DFT results

Q: What does r2SCAN+rVV10 give for the reaction CH3* → CH3(g) (desorption of a radical) at a surface As atom on otherwise clean AlAs(001)-c(4×4)β (a neighbouring As bears nothing, the dimer is the middle one of its block, 1.28 nm² cell) (remark: not checked against measurements)?
A: The calculated desorption energy is 1.20 eV.